Calculated properties

| formula | system | method | remark | result |
|---|---|---|---|---|
| gas-phase ligand exchange Ir(EtCp)(cod) + AlH3 → IrH(cod) + AlH2(EtCp) | cod: 1,5-cyclooctadiene | transition-state theory with Eckart tunneling on ωB97M-V//ωB97X-D3(BJ) | not checked against measurements; in ωB97M-V at 300 °C it's limited by the products' separation, so only an upper bound; one step's saddle wasn't found in DFT | log10 of the reaction probability per collision (100 °C, high-pressure limit) -18.9; log10 of the reaction probability per collision (200 °C, high-pressure limit) -14.3; log10 of the reaction probability per collision (300 °C, high-pressure limit) -11.2; log10 of the reaction probability per collision (400 °C, high-pressure limit) -9.1 |
| amorphous InGaZnO4 | O atom (bonded to 2 In, 1 Ga and 1 Zn; 3.23 Å from the defect) at interstitial H (charge +1; as a hydroxyl; nearest metals Ga at 2.6 Å, In at 2.7 Å, In at 2.7 Å, Ga at 3.0 Å and Zn at 3.4 Å) | DFT-r2SCAN | such values missed their lab check; a learned potential made the glass; includes a lasting rearrangement of the glass | quadrupole coupling C_Q of ¹⁷O -2.72 MHz; field-gradient asymmetry η 0.80 |
| adsorbate-free Al (111) facet | surface Al atom (bonded to 9 Al, and to W of the adsorbate; level with the adsorbate-free surface's top heavy atom) beside intact adsorbed WF6, surface coverage 0.91 nm⁻² | RPBE ΔSCF on r²SCAN+rVV10 geometries | its lab check passed, but had no case like this; partly dissociated, with a bond stretched by over 18%; at best metastable, as a reacted form is lower | core-level Al 2p3/2 binding energy (from the Fermi level, calibrated to one measured line) 72.35 eV; core-level Al 2p3/2 binding-energy shift (relative to the substrate's own line) -0.29 eV |
| the reaction H2O* → OH* + H* on Mo(110) precovered with 12.5 CO per nm² | 1.12 nm² cell | optB88-vdW//rev-vdW-DF2 | not checked against measurements | reaction energy (each species adsorbed separately) -0.87 eV |
| B_Si at a Si dangling bond with two Si and one O back-bonds near the Si(001)/HfSiO₄ interface | bottom interface Si(001)/HfSiO₄, no. 2, 0.6 Å on the Si side | DFT-HSE06 | one site in one model; not checked against measurements | passivation reaction energy (negative if exothermic) exchanging atoms with α-rhombohedral B and Si (Fermi level at mid-gap of Si) -0.44 eV |
| monoclinic HfO₂ | Os dopant on a Hf site, charge +3, spin 1/2, about C1 symmetry, nucleus: O with 1 Os at 1.94 Å and 3 Hf at 2.27 to 2.43 Å, 1.94 Å from the atom with the most spin | DFT-HSE06 | - | principal ¹⁷O hyperfine value (smallest in size) 7.71 MHz; principal ¹⁷O hyperfine value (middle in size) 11.4 MHz; principal ¹⁷O hyperfine value (largest in size) -37.6 MHz; core-polarization part of the isotropic ¹⁷O hyperfine coupling 10.2 MHz |
| amorphous In-Ga oxide (In:Ga = 1:2) | O atom (bonded to 2 In and 1 Ga; 3.83 Å from the defect) at an O vacancy holding one H (charge -1; as H on metal; the missing O was bonded to 2 In and 1 Ga; nearest metals In at 1.9 Å, In at 1.9 Å, Ga at 1.9 Å, In at 3.3 Å and Ga at 3.5 Å) | HSE06 on r²SCAN geometries | such values missed their lab check; a learned potential made the glass; metals trap two of the electrons, and in HSE06 such forms are almost never as stable as charge +1 | quadrupole coupling C_Q of ¹⁷O 3.84 MHz |
| c-In₂O₃ | Rh dopant on an In site, charge +1, spin 1/2, on the In site with 6 O at a mean 2.18 Å, about Ci symmetry, nucleus: In with 6 O at 2.13 to 2.27 Å, 3.34 Å from the atom with the most spin, mean of 2 alike | DFT-HSE06 | - | quadrupole coupling eQVzz/h of ¹¹⁵In 157 MHz; field-gradient asymmetry η 0.61; net spin on the atom (in its Voronoi cell) -0.001 electrons; net s spin on the atom (in its PAW sphere) -0.001 electrons |